When Fe2GaSbW2 (space group #122) is calculated with r2SCAN+rVV10, the net moment is 0.00 μB per atom.
When Ga37As34 (space group P3m1) is calculated with r2SCAN+rVV10, the net moment is 0.00 μB per atom.
We ran r2SCAN+U on Ba4Mn4O28P7Sb (space group #1) and found that its net moment is 0.00 μB per atom.
When LiPS2Tm2 (space group #164) is calculated with r²SCAN (remark: 4f moments left out), the net moment is 0.00 μB per atom.
When Nb6O (space group P42/mnm) is calculated with r²SCAN, the net moment is 0.00 μB per atom.
We ran r²SCAN on Ir3Ru3V2 (space group #187) and found that its net moment is 0.00 μB per atom.
When ordered Sr0.5Ca0.5BeO2 (space group #82) is calculated with r2SCAN+rVV10, the net moment is 0.00 μB per atom.
We ran r2SCAN+rVV10 on InGaSe3 (space group P3m1) and found that its net moment is 0.00 μB per atom.
We ran r²SCAN on AlCuGe2P4 (space group #82) and found that its net moment is 0.00 μB per atom.
When Al14Pd32Ta3Zr9 (space group #99) is calculated with r²SCAN, the net moment is 0.00 μB per atom.
We ran HSEsol on GeO3Sr (space group #2) and found that its net moment is 0.00 μB per atom.
When La2AgPO2 (space group P63/mmc) is calculated with r²SCAN, the net moment is 0.00 μB per atom.
When rocksalt-derived Mg2N3Nb (space group #12) is calculated with r²SCAN, the net moment is 0.00 μB per atom.
We ran r2SCAN+rVV10 on Ac3BaSbTe3 (space group #123) and found that its net moment is 0.00 μB per atom.
We ran r²SCAN on Al6Cu7Rh (space group #160) and found that its net moment is 0.00 μB per atom.
We ran r²SCAN on Fe3Mn3Ni2Zr4 (space group #187) and found that its net moment is 1.13 μB per atom.
When CrAl3C3 (space group P63/mmc) is calculated with r²SCAN, the net moment is 0.00 μB per atom.
We ran r²SCAN on Ag2TeO4 (space group Fd-3m) and found that its net moment is 0.00 μB per atom.
When ordered CaSe0.5S0.5 (space group #115) is calculated with r2SCAN+rVV10, the net moment is 0.00 μB per atom.
When LaO2Y (space group #12) is calculated with r²SCAN (remark: the magnetic order is undecided), the net moment is 0.11 μB per atom.
We ran r2SCAN+rVV10 on GeHfNa2O5 (space group #19) and found that its net moment is 0.00 μB per atom.
We ran r²SCAN on CuGaHg2 (space group #140) and found that its net moment is 0.00 μB per atom.
We ran r2SCAN+rVV10 on RbNa2Y3Hg6 (space group P4/nmm) and found that its net moment is 0.00 μB per atom.
When Ti5CN3 (space group R3) is calculated with GGA-PBEsol, the net moment is 0.00 μB per atom.